Calculated properties

[rev-vdW-DF2//r2SCAN+rVV10] otherwise clean Si(001)-2×1, strained by −3.0% in its plane, reaction H* + H* → H2(g) (recombinative desorption) at neighbouring atoms of two dimers in one row (Si-H and Si-H), 2.22 nm² cell (remark: r2SCAN+rVV10 missed its lab check on barriers; a state with two lone dangling bonds may have a lower, spin-polarized form): activation barrier = 1.63 eV, reverse barrier (from the adsorbed products) = 0.36 eV
[optB88-vdW//r2SCAN+rVV10] a-SiO2 (4.1 OH/nm²), reaction O-H* + Ru(cymene)(chd) → O-Ru(chd)(cymene·H)* (Ru(cymene)(chd) = (1,3-cyclohexadiene)(p-cymene)ruthenium), supercell area of 1.45 nm² (remark: r2SCAN+rVV10 missed its lab check on barriers; a lower path may exist; one patch of a glass that a learned potential made; the adsorbed and transition states count from slightly different forms of the surface; the reference surface relaxed to a lower form; the slab has a lower form): activation barrier (from the adsorbed state) = 1.49 eV
[rev-vdW-DF2//r2SCAN+rVV10] β-Si3N4(0001) terminated with 6.0 NH2/nm² and 6.0 NH/nm², etch step (*N)SiF3 + H2O(g) + H2O(g) → *NH + H2O(g) + SiF3(OH)(g) (H2O breaking the last Si-N back bond, with a second H2O as the proton's relay; once the site has reacted with 2 HF; the site also has a dative bond), cell area 1.50 nm² (remark: r2SCAN+rVV10 missed its lab check on barriers; a higher saddle may lie on the way; other bonds change too; the reference surface relaxed to a lower form): activation barrier (from the adsorbed state) = 0.98 eV, transition-state energy (relative to the separated reactants) = -0.09 eV